Calculated properties

HSE06 run on Ge, substitutional copper (Cu(Ge)), at the experimental lattice constants, 0 charge state, spin-1/2, near-Cs symmetry (remark: probably depends on the cell's size; sensitive to the k-mesh) finished: net spin on all the Cu atoms = 0.14 electrons, net spin on all the Ge atoms = 0.86 electrons